A surface Hf atom (bonded to 6 O, and to N of the adsorbate; 1.5 Å below the adsorbate-free surface's top heavy atom) beside the adsorbed product of the step O-W(NtBu)2(NMe2)* + H2O → O-W(NtBu)2(OH)* + HNMe2 (earlier: W(NtBu)2(NMe2)2 binds at O-H and loses NMe2 as HNMe2) on hydroxylated m-HfO2(-111) slab with 2.3 singly coordinated and 2.3 bridge-bonded OH groups per nm² of surface (coverage = 0.76/nm2) was studied in PBEsol ΔSCF on r²SCAN+rVV10 geometries (remark: its lab check passed, but had no case like this; its calibration, in a metal, may not carry over; the product may have lower forms; less sure for a transition metal in a compound), where its core-level Hf 4f7/2 binding energy (from the vacuum level of the adsorbate-free surface, calibrated to one measured line) equals 21.18 eV.